Simulation summary

Ti (titanium) (space group P6_3/mmc, no. 194), interstitial Ar, most stable site, Ar next to 6 Ti / r²SCAN / Ar vibrational energy ħω (lowest of three modes, frozen host lattice): 31 meV / energy quantum of the second-highest of the three localised argon vibrations with the host held fixed: 31 meV / highest vibrational mode energy ħω of Ar (host atoms fixed): 36 meV